First-principles data

According to PBEsol, BSi2As (No. 122) has a volume per atom of 16.2 Å^3/atom.